DFT results

Crystal & Symmetry & Theory & Electron effective mass [m_e] \\
\hline
Ba$_2$Pb$_2$Hf$_2$ZrTiO$_{12}$ & Fmmm & DFT-PBEsol & 0.78 \\